First-principles data

| compound | case | functional | Bader partial charge on the reacting Ru atom in the transition-state structure [e] | Bader partial charge on the reacting C atom in the transition-state structure [e] | Bader partial charge on the reacting H atom in the transition-state structure [e] |
|---|---|---|---|---|---|
| clean ruthenium (0001) surface | reaction Hf(NMe2)4 → C8H23HfN4* + H* (by C-H scission; Hf(NMe2)4 = tetrakis(dimethylamido)hafnium) at a full inhibitor layer of iodoethane (bound by EtI → C2H4* + I* + ½ H2; 2.5 per nm²), slab cell with a surface area of 1.57 nm² | r2SCAN+rVV10 | 0.03 | 0.58 | -0.20 |